Simulation summary

According to HSE06 on r2SCAN geometries, an O atom (bonded to 2 In and 2 Zn; 3.79 Å from the defect) at interstitial H (charge -1; as H on metal; nearest metals Zn at 1.7 Å, In at 1.8 Å, Zn at 2.8 Å, In at 2.8 Å and Ga at 2.9 Å) in non-crystalline InGaZnO₄ (remark: such values missed their lab check; a learned potential made the glass; usually not the lowest form at this charge) has an electric quadrupole coupling constant C_Q of the O-17 nucleus of 3.90 MHz.